r2SCAN+rVV10 predicts that a surface O atom (bonded to 3 La, and to Hf of the adsorbate; 0.9 Å below the adsorbate-free surface's top heavy atom) beside the adsorbed product of the step O-H* + HfCl4 → O-HfCl3* + HCl on hexagonal La2O3(0001) hydroxylated to 10.0 OH groups/nm² (surface coverage 0.83 nm⁻²) (remark: one of several forms of this termination; the surface is metastable, as it has a lower form; the product may have lower forms) has a d_min(O–La) of 2.49 Å, a maximum bond distance r_max(O–La) of 2.59 Å and a distance from surface O to the bonded Hf atom of the adsorbate of 1.95 Å.